First-principles data

Q: What does rev-vdW-DF2 give for BCl adsorbed on Co(0001)?
A: The shortest B–Co bond length between adsorbate and surface is 2.00 Å and the B–Cl bond length in the adsorbate is 1.74 Å.